Computed values

H2MnPCO6 (C2/m), As substituting for P, 1 in 4 by LDA (remark: doubtful: it includes the strain energy of another functional's geometry) => substitutional energy 4.4 eV
Rh4 Sc2 Sn1 Zn1 (R-3m, no. 166), In_Zn center, 1 in 4 by r2SCAN+rVV10 => substitutional energy -0.1 eV
Ba2 Pt5 Si1 (I4mm, no. 107), In_Si center, 1 in 4 by MS1 (remark: doubtful: it includes the strain energy of another functional's geometry) => substitutional energy 1.7 eV
Al9 In1 Sb10 (P1, no. 1), Ti_Al center (site 9 of 9), 1 in 18 by PBEsol => substitutional energy 1.1 eV